First-principles data

ZrIr₃/germanium(111) interface by r2SCAN with HSE06 band edges (remark: this method failed its lab check) → electron barrier 0.57 eV, hole barrier 0.08 eV
In₀.₁₈₇₅Ga₀.₈₁₂₅As₀.₇₅P₀.₂₅/AlₓGa₁₋ₓAs (x = 0.8125) heterojunction, (001) orientation, at the in-plane lattice constant of GaAs by HSE06 + SOC → electron barrier from the first layer into the second 0.251 eV, hole barrier from the first layer into the second 0.402 eV, computed first layer's gap 1.314 eV, computed second layer's gap 1.967 eV
scandium monosilicide/silicon(100) interface, with interfacial W by r2SCAN with HSE06 band edges (remark: this method failed its lab check) → electron barrier 0.24 eV, hole barrier 0.88 eV
diplatinum silicide (100) on magnesium silicide (111) by r2SCAN+rVV10 (remark: this method failed a lab check: work of separation) → work of separation 2.18 J/m²
largely disordered LaTl/a-HfSiO₄ interface, with 4.5 interfacial O atoms per nm² by DFT-r2SCAN (remark: a learned potential made the glass) → work function of the parted electrode 2.730 eV
InGaP₂(112) [zincblende (110)] on Bi₂GeO₅(110) by r2SCAN+rVV10 → work of separation 1.29 J/m², shortest distance across 1.92 Å, interface dipole 1.74 eV
dimolybdenum nitride (001) contact to cobalt(II) oxide (100) by r2SCAN+rVV10 with HSE06 band edges (remark: this method failed a lab check: a barrier's change between two metals on one substrate) → electron barrier 1.60 eV, hole barrier 2.02 eV
I-42d CuInSe2(110) on P-4m2 Ga2AsP(100) [zincblende (110)] by r2SCAN+rVV10 (remark: not checked against measurements) → valence offset (film less substrate) 0.23 eV, conduction offset (film less substrate) -1.14 eV
ZrNi₃(101̄1) contact to strontium orthotitanate (110) by r2SCAN+rVV10 with HSE06 band edges (remark: this method failed a lab check: a barrier's change between two metals on one substrate) → electron barrier 0.01 eV, hole barrier 3.53 eV
Yb₃Ge₅/InGaAs₂(110) interface by r2SCAN with HSE06 band edges (remark: this method failed a lab check: a barrier's change between two contacts on one III–V crystal; this method failed a lab check: a barrier's change between two nitrides or other such compounds on Si or Ge) → electron barrier -0.24 eV, hole barrier 0.76 eV
TbHg(110) on iron rhodium (110) by r2SCAN+rVV10 → work of separation 3.15 J/m², shortest distance across 2.57 Å, contact potential -1.14 eV
Im-3m Cr(110) on Pm-3m LaAlO3(110) by r2SCAN+rVV10 with HSE06 band edges (remark: this method failed a lab check: a barrier's change between two metals on one substrate) → electron barrier 0.90 eV, hole barrier 3.97 eV
a-Ge₀.₇Hf₀.₃O₂/molybdenum ditelluride monolayer by dielectric-dependent PBE0 (remark: a learned potential made the glass; this method failed its lab check) → computed insulator gap 6.585 eV
titanium monoboride/diamond(111) interface by r2SCAN with HSE06 band edges (remark: this method failed its lab check) → electron barrier 3.78 eV, hole barrier 1.52 eV
Fm-3m NiO(100) on Fdd2 Sr3As4(110) by r2SCAN+rVV10 with HSE06 band edges → valence offset (film less substrate) -1.65 eV, conduction offset (film less substrate) 1.84 eV
YGe on β-Ga2O3(010) by r2SCAN with HSE06 band edges (remark: this method failed its lab check) → electron barrier 0.62 eV, hole barrier 3.57 eV